First-principles data

Q: What does r2SCAN give for hexagonal Y2Pd7Al12 (P-6, No. 174)?
A: The reflectance (λ = 450 nm) is 49 %, the reflectance (λ = 550 nm) is 51 %, the reflectance (λ = 633 nm) is 55 % and the reflectance (λ = 650 nm) is 56 %.

Q: What does r2SCAN give for Mg2Rh3Sn (Cmmm)?
A: The intraband plasma frequency is 4.58 eV, the root-mean-square Fermi velocity is 6.88 ×10⁵ m/s, the ρ·λ is 17.9 ×10⁻¹⁶ Ω m², the smallest intraband plasma frequency is 4.49 eV, the ħω_p (max) is 4.70 eV and the ρ × λ (best axis) is 16.5 ×10⁻¹⁶ Ω m².

Task: estimate the r2SCAN result for tetragonal Cu2NiSi (P4/mmm, No. 123).
Answer: reflectance (λ = 450 nm) 51 %, reflectance (λ = 550 nm) 52 %, reflectance (λ = 633 nm) 58 % and reflectance (λ = 650 nm) 57 %

Q: What does HSE06 give for monoclinic V2S9 (C2/c, No. 15)?
A: The largest sphere-integrated V moment magnitude is 0.97 Bohr magnetons.